{"formula": "(11-20)-oriented YAgAl surface", "sg": "P-6m2, No. 187", "case": "film 9.1 angstroms in thickness", "xc": "HSE", "remark": "doubtful: the cells may differ in a second way, such as a distortion that only some of them made, so their differences needn't come from the stated change", "work function Φ [eV]": 3.83}
{"formula": "(010)-oriented CaNi2In2 surface", "sg": "C2/m, No. 12", "case": "film 7.9 angstroms in thickness", "xc": "r2SCAN+rVV10", "work function Φ [eV]": 3.87}
{"formula": "(001)-oriented nickel diantimonide surface", "sg": "Pa-3, No. 205", "case": "film 9.3 angstroms in thickness", "xc": "r²SCAN", "work function Φ [eV]": 4.31}
{"formula": "Ba2Al", "sg": "C2/m", "case": "(010) surface, 9.1 Å film", "xc": "r²SCAN", "work function Φ [eV]": 2.24}
{"formula": "AuAgIn", "case": "(001) film, about 9 Å thick", "xc": "GGA-PBEsol", "work function Φ [eV]": 4.62}
{"formula": "CaPtAl", "case": "(10-10) slab, around 12 Å in thickness, indices relative to the ordered structure's axes, outermost Ca exchanged for Zr", "xc": "DFT-LDA", "work function Φ [eV]": 3.50}
{"formula": "(0001)-oriented Sc4RhNi2 surface", "sg": "R-3m, No. 166", "case": "film 21.6 angstroms in thickness", "xc": "GGA-PBEsol", "work function Φ [eV]": 2.67}
{"formula": "(110)-oriented V4CrCo surface", "sg": "P4/mmm, No. 123", "case": "film 8.2 angstroms in thickness", "xc": "r²SCAN", "work function Φ [eV]": 4.63}
{"formula": "iridium", "case": "(0001) slab, t ≈ 13 Å, outermost Ir atoms replaced with Ru", "xc": "HSE", "work function Φ [eV]": 5.02}
{"formula": "(101)-oriented Ru2CoCuAl2 surface", "sg": "P4/mmm, No. 123", "case": "film 8.3 angstroms in thickness", "xc": "DFT-LDA", "work function Φ [eV]": 4.26}
{"formula": "(010)-oriented AgTeSe4 surface", "sg": "P2/c, No. 13", "case": "film 7.9 angstroms in thickness", "xc": "optPBE-vdW", "work function Φ [eV]": 5.75}
{"formula": "VNi2Ge", "sg": "P21/m", "case": "(010) surface, 7.6 Å film", "xc": "HSE", "work function Φ [eV]": 4.64}